- MgO [Fm-3m], Li on Mg's site next to Na on Mg's site, charge 0, spin 1, about C2v symmetry, nucleus: Mg with 6 O at 2.03 to 2.13 Å, 2.03 Å from the atom with the most spin, mean of 2 alike: DD-PBE0 on HSE06 geometries (remark: HSE06, which gave the structure, may spread the hole too far) ²⁵Mg quadrupolar coupling constant C_Q -1.44 MHz, Voronoi spin population of the atom -0.004 electrons